Crystal  Space group  Method  Volume [Å³/atom]
cubic BiAuBa₂  No. 225  r²SCAN  36.4